Computed values

Crystal & Symmetry & Method & Remark & Energy of formation [eV per atom] \\
\hline
PtRhNiAl$_3$ & P4mm & GGA-PBEsol & - & -0.89 \\
CH$_3$N$_3$O$_2$Se & P-1 & rVV10 & - & 0.06 \\
Ru$_3$Ni$_2$Cu & P4mm & BEEF-vdW & - & 0.18 \\
Cs$_2$HfO$_3$ & Cmce & HSE & doubtful: it includes the strain energy of another functional's geometry & -2.52 \\
AgInSn & F-43m & RPA@r²SCAN & - & 0.16 \\
ScInCr$_2$O$_8$ & P-3m1 & r²SCAN & - & -2.09 \\
SrRhO3 & P63/mmc & r²SCAN & - & -1.83 \\
Co6Sn5Al & Cmmm & r²SCAN+rVV10 & doubtful: it includes the strain energy of another functional's geometry & 0.10 \\